crystal  system  theory  remark  share of the mode's kinetic energy (on an N 2.33 Å from the defect's F)  share of the mode's kinetic energy (on an N 2.32 Å from the defect's F)  share of the mode's kinetic energy (on the defect's F)
wurtzite gallium nitride  defect pair of an interstitial F atom and In incorporated on the Ga sublattice, charge -1, Cs symmetry, local vibrational mode: the 2nd highest of 7 found about its light atoms, mostly of atoms other than the defect's F  DFT (r2SCAN)  further local modes may be missing  0.57  0.26  0.07